DFT results

CsBa3(CN2)(N3)F4 in Cmme, temperature: 700, phases: crystal by r2SCAN+rVV10 => crystal volume V at T = 700 K from ab initio MD 19.88 Å^3/atom